Simulation summary

Compound & Space group & Functional & Remark & Result \\
\hline
Co2 Pt7 & Fmmm & PBEsol & - & volume 14.2 Å³ per atom \\
In3 Lu1 O8 Sr2 & R$\bar{3}$m & PBEsol & - & mean electron effective mass 0.30 electron masses \\
Al3 B3 N4 P2 & P3m1 & LDA & doubtful: it includes the strain energy of another functional's geometry & formation energy -0.76 eV per atom \\
Sc2PdGa2 & P4/mbm & PBEsol & - & density of states within about 0.2 eV of the Fermi level 0.624 states/eV per atom; shear modulus (Hill average) 50.21 GPa; Young's modulus (Hill average) 130.0 GPa; elastic constant C11 152.0 GPa; elastic constant C12 116.8 GPa; elastic constant C13 69.54 GPa \\